First-principles data

With GLLB-SC, we obtain for B2NP (Cm) an electron effective mass of 0.52 electron masses.
With r2SCAN meta-GGA, we obtain for InGa2BN4 (Pm) an electron effective mass of 0.20 electron masses.
Calculations on ordered GaSe0.25S0.75 (P3m1) with PBE+D3 yield an electron effective mass of 0.18 electron masses.
With GGA-PBE, we obtain for ordered Ga0.5Al0.5Sb (Cm) (-1.6% uniaxial strain parallel to [001]) an electron effective mass of 0.10 electron masses.